{"compound": "CuNi(CN)4", "space_group": "Cmcm, no. 63", "method": "r²SCAN+rVV10", "occupation n_2p per N atom": 3.7, "mean energy of the filled nitrogen 2p states measured from the valence band edge [eV]": -4.23}
{"compound": "Tl2AgF6 (thallium silver fluoride)", "space_group": "P42/mnm, no. 136", "method": "DFT (r2SCAN)", "occupation n_6s per Tl atom": 1.0, "centroid of the occupied Tl 6s PDOS (EF = 0) [eV]": -5.60, "occupation n_6p per Tl atom": 0.5, "centroid of the occupied Tl 6p PDOS (EF = 0) [eV]": -5.52, "occupation n_4d per Ag atom": 9.9, "centroid of the occupied Ag 4d PDOS (EF = 0) [eV]": -1.86}
{"compound": "TaNi15Sb4 (tantalum nickel antimonide)", "space_group": "P4/mmm, no. 123", "method": "DFT (r2SCAN)", "occupation n_5p per Sb atom": 3.6, "centroid of the occupied Sb 5p PDOS (EF = 0) [eV]": -5.43}
{"compound": "MgAuZn intermetallic", "space_group": "Cmcm, no. 63", "method": "DFT (r2SCAN)", "occupation n_5d per Au atom": 9.8, "centroid of the occupied Au 5d PDOS (EF = 0) [eV]": -5.12, "occupation n_3d per Zn atom": 10, "centroid of the occupied Zn 3d PDOS (EF = 0) [eV]": -7.68}
{"compound": "BaLaMnO4 (barium lanthanum manganese oxide)", "space_group": "Pnma, no. 62", "method": "r²SCAN+U", "occupation n_5p per Ba atom": 5.9, "mean energy of the filled barium 5p states measured from the valence band edge [eV]": -11.53, "occupation n_5d per La atom": 1.2, "mean energy of the filled lanthanum 5d states measured from the valence band edge [eV]": -3.10, "occupation n_4f per La atom": 0.2, "mean energy of the filled lanthanum 4f states measured from the valence band edge [eV]": -2.14}
{"compound": "TlNiTeO6", "space_group": "P42nm, no. 102", "method": "r²SCAN+U", "occupation n_5s per Te atom": 0.7, "mean energy of the filled tellurium 5s states measured from the valence band edge [eV]": -9.79, "occupation n_5p per Te atom": 1.3, "mean energy of the filled tellurium 5p states measured from the valence band edge [eV]": -5.46, "occupation n_2p per O atom": 5.0, "mean energy of the filled oxygen 2p states measured from the valence band edge [eV]": -2.72}
{"compound": "Yb2BeSi2O7", "space_group": "P-421m, no. 113", "method": "DFT (r2SCAN)", "occupation n_5d per Yb atom": 0.8, "mean energy of the filled ytterbium 5d states measured from the valence band edge [eV]": -7.81, "occupation n_4f per Yb atom": 13.9, "mean energy of the filled ytterbium 4f states measured from the valence band edge [eV]": -0.08, "occupation n_3p per Si atom": 0.8, "mean energy of the filled silicon 3p states measured from the valence band edge [eV]": -9.29}
{"compound": "SrCu3Sn2 intermetallic", "space_group": "C2/m, no. 12", "method": "DFT (r2SCAN)", "occupation n_3d per Cu atom": 9.8, "centroid of the occupied Cu 3d PDOS (EF = 0) [eV]": -3.16, "occupation n_5s per Sn atom": 1.6, "centroid of the occupied Sn 5s PDOS (EF = 0) [eV]": -7.54, "occupation n_5p per Sn atom": 3.5, "centroid of the occupied Sn 5p PDOS (EF = 0) [eV]": -2.69}
{"compound": "tetradymite (Bi2Te2S)", "method": "r²SCAN+rVV10", "occupation n_6s per Bi atom": 2.0, "mean energy of the filled bismuth 6s states measured from the valence band edge [eV]": -10.61, "occupation n_6p per Bi atom": 2.5, "occupation n_5s per Te atom": 1.9, "mean energy of the filled tellurium 5s states measured from the valence band edge [eV]": -10.65, "occupation n_5p per Te atom": 4.3}
{"compound": "CoPtZnAl intermetallic", "space_group": "F-43m, no. 216", "method": "DFT (r2SCAN)", "occupation n_3p per Al atom": 2.7, "centroid of the occupied Al 3p PDOS (EF = 0) [eV]": -4.30}
{"compound": "FeRh5Pt6", "space_group": "Immm", "method": "DFT (r2SCAN)", "occupation n_3d per Fe atom": 6.4, "centroid of the occupied Fe 3d PDOS (EF = 0) [eV]": -3.96, "occupation n_4d per Rh atom": 8.2, "centroid of the occupied Rh 4d PDOS (EF = 0) [eV]": -2.79, "occupation n_5d per Pt atom": 8.9, "centroid of the occupied Pt 5d PDOS (EF = 0) [eV]": -3.87}
{"compound": "Mn3AlC2 (manganese aluminum carbide)", "space_group": "P63/mmc, no. 194", "method": "DFT (r2SCAN)", "occupation n_3d per Mn atom": 5.6, "centroid of the occupied Mn 3d PDOS (EF = 0) [eV]": -2.97, "occupation n_3p per Al atom": 2.4, "centroid of the occupied Al 3p PDOS (EF = 0) [eV]": -3.68, "occupation n_2p per C atom": 3.4, "centroid of the occupied C 2p PDOS (EF = 0) [eV]": -5.02}
{"compound": "Na3AlO3", "space_group": "P21/c", "method": "DFT (r2SCAN)", "occupation n_3p per Al atom": 0.8, "mean energy of the filled aluminum 3p states measured from the valence band edge [eV]": -2.47, "occupation n_2p per O atom": 5.3, "mean energy of the filled oxygen 2p states measured from the valence band edge [eV]": -1.44}
{"compound": "C26H24N2O10S2Zn", "space_group": "P-1", "method": "r²SCAN+rVV10", "occupation n_2p per N atom": 3.6, "mean energy of the filled nitrogen 2p states measured from the valence band edge [eV]": -4.40, "occupation n_1s per H atom": 0.6, "mean energy of the filled hydrogen 1s states measured from the valence band edge [eV]": -5.59, "occupation n_3d per Zn atom": 10, "mean energy of the filled zinc 3d states measured from the valence band edge [eV]": -4.16}
{"compound": "Ba3Ag2Ga9 intermetallic", "space_group": "Immm, no. 71", "method": "DFT (r2SCAN)", "occupation n_5p per Ba atom": 5.9, "centroid of the occupied Ba 5p PDOS (EF = 0) [eV]": -13.39, "occupation n_4d per Ag atom": 9.8, "centroid of the occupied Ag 4d PDOS (EF = 0) [eV]": -4.85, "occupation n_4s per Ga atom": 1.2, "centroid of the occupied Ga 4s PDOS (EF = 0) [eV]": -6.03}
{"compound": "Mn2Rh3Ir3 intermetallic", "space_group": "Pmmm, no. 47", "method": "DFT (r2SCAN)", "occupation n_3d per Mn atom": 5.5, "centroid of the occupied Mn 3d PDOS (EF = 0) [eV]": -2.78, "occupation n_4d per Rh atom": 8.2, "centroid of the occupied Rh 4d PDOS (EF = 0) [eV]": -2.94, "occupation n_5d per Ir atom": 7.9, "centroid of the occupied Ir 5d PDOS (EF = 0) [eV]": -3.31}
{"compound": "Ca2NiPt3Sb4 (calcium nickel platinum antimonide)", "space_group": "P-4m2, no. 115", "method": "DFT (r2SCAN)", "occupation n_3d per Ni atom": 9.0, "centroid of the occupied Ni 3d PDOS (EF = 0) [eV]": -1.48, "occupation n_5d per Pt atom": 9.2, "centroid of the occupied Pt 5d PDOS (EF = 0) [eV]": -3.76, "occupation n_5s per Sb atom": 1.7, "centroid of the occupied Sb 5s PDOS (EF = 0) [eV]": -9.98}
{"compound": "Ca2Ir3Zn", "space_group": "R-3m", "method": "DFT (r2SCAN)", "occupation n_5d per Ir atom": 8.3, "centroid of the occupied Ir 5d PDOS (EF = 0) [eV]": -2.61, "occupation n_3d per Zn atom": 9.9, "centroid of the occupied Zn 3d PDOS (EF = 0) [eV]": -7.42}
{"compound": "La6C2NSe3", "space_group": "C2/m, no. 12", "method": "DFT (r2SCAN)", "occupation n_2p per N atom": 4.0, "centroid of the occupied N 2p PDOS (EF = 0) [eV]": -2.44, "occupation n_4p per Se atom": 4.5, "centroid of the occupied Se 4p PDOS (EF = 0) [eV]": -3.61}
{"compound": "C12H16N4O6S", "space_group": "P21, no. 4", "method": "r²SCAN+rVV10", "occupation n_2p per C atom": 2.5, "mean energy of the filled carbon 2p states measured from the valence band edge [eV]": -5.84, "occupation n_1s per H atom": 0.6, "mean energy of the filled hydrogen 1s states measured from the valence band edge [eV]": -6.01, "occupation n_2p per O atom": 4.7, "mean energy of the filled oxygen 2p states measured from the valence band edge [eV]": -4.03}
{"compound": "MnAsO4", "space_group": "Pnma", "method": "r²SCAN+U", "occupation n_3d per Mn atom": 4.9, "mean energy of the filled manganese 3d states measured from the valence band edge [eV]": -3.40, "occupation n_4s per As atom": 0.5, "mean energy of the filled arsenic 4s states measured from the valence band edge [eV]": -9.16, "occupation n_4p per As atom": 1.2, "mean energy of the filled arsenic 4p states measured from the valence band edge [eV]": -5.39}
{"compound": "LaYO2(O2)", "space_group": "Cm, no. 8", "method": "DFT (r2SCAN)", "occupation n_2p per O atom": 4.6, "mean energy of the filled oxygen 2p states measured from the valence band edge [eV]": -2.17}
{"compound": "Na2TlAgCl6 (sodium thallium silver chloride)", "space_group": "R3, no. 146", "method": "r²SCAN+rVV10", "occupation n_6s per Tl atom": 1.1, "mean energy of the filled thallium 6s states measured from the valence band edge [eV]": -6.45, "occupation n_6p per Tl atom": 1.3, "occupation n_4d per Ag atom": 9.9, "mean energy of the filled silver 4d states measured from the valence band edge [eV]": -1.71, "occupation n_3p per Cl atom": 5.5}
{"compound": "TiNi4Zn3 intermetallic", "space_group": "Pmma, no. 51", "method": "DFT (r2SCAN)", "occupation n_3d per Ti atom": 3.1, "centroid of the occupied Ti 3d PDOS (EF = 0) [eV]": -2.44, "occupation n_3d per Ni atom": 9.0, "centroid of the occupied Ni 3d PDOS (EF = 0) [eV]": -2.05, "occupation n_3d per Zn atom": 10, "centroid of the occupied Zn 3d PDOS (EF = 0) [eV]": -7.45}
{"compound": "Rh4Sn5 intermetallic", "space_group": "Fmmm, no. 69", "method": "DFT (r2SCAN)", "occupation n_4d per Rh atom": 8.4, "centroid of the occupied Rh 4d PDOS (EF = 0) [eV]": -2.61, "occupation n_5s per Sn atom": 1.4, "centroid of the occupied Sn 5s PDOS (EF = 0) [eV]": -7.53, "occupation n_5p per Sn atom": 2.4, "centroid of the occupied Sn 5p PDOS (EF = 0) [eV]": -3.57}
{"compound": "CaZnBi2 intermetallic", "space_group": "I4/mmm, no. 139", "method": "r²SCAN+rVV10", "occupation n_3d per Zn atom": 10, "centroid of the occupied Zn 3d PDOS (EF = 0) [eV]": -7.84, "occupation n_6s per Bi atom": 1.9, "centroid of the occupied Bi 6s PDOS (EF = 0) [eV]": -11.08, "occupation n_6p per Bi atom": 4.1, "centroid of the occupied Bi 6p PDOS (EF = 0) [eV]": -2.66}
{"compound": "VRhPdCu", "space_group": "P4mm", "method": "DFT (r2SCAN)", "occupation n_3d per Cu atom": 9.7, "centroid of the occupied Cu 3d PDOS (EF = 0) [eV]": -2.62}
{"compound": "Pt2RhGe (platinum rhodium germanide)", "space_group": "P4/mmm, no. 123", "method": "DFT (r2SCAN)", "occupation n_4p per Ge atom": 2.6, "centroid of the occupied Ge 4p PDOS (EF = 0) [eV]": -5.34}
{"compound": "YMg3P3", "space_group": "P63/mmc", "method": "DFT (r2SCAN)", "occupation n_4d per Y atom": 1.9, "occupation n_3p per P atom": 4.8, "mean energy of the filled phosphorus 3p states measured from the valence band edge [eV]": -1.94}
{"compound": "Pt4GeSi3", "space_group": "Pm", "method": "DFT (r2SCAN)", "occupation n_3p per Si atom": 2.7, "centroid of the occupied Si 3p PDOS (EF = 0) [eV]": -5.23}
{"compound": "La2PtSn4 intermetallic", "space_group": "Amm2, no. 38", "method": "DFT (r2SCAN)", "occupation n_5s per Sn atom": 1.4, "centroid of the occupied Sn 5s PDOS (EF = 0) [eV]": -7.35, "occupation n_5p per Sn atom": 2.7, "centroid of the occupied Sn 5p PDOS (EF = 0) [eV]": -2.54}
{"compound": "C8H5CrNO3", "space_group": "P21/c, no. 14", "method": "r²SCAN+rVV10", "occupation n_2p per N atom": 3.6, "mean energy of the filled nitrogen 2p states measured from the valence band edge [eV]": -4.49, "occupation n_1s per H atom": 0.7, "mean energy of the filled hydrogen 1s states measured from the valence band edge [eV]": -6.83, "occupation n_3d per Cr atom": 5.2, "mean energy of the filled chromium 3d states measured from the valence band edge [eV]": -1.33}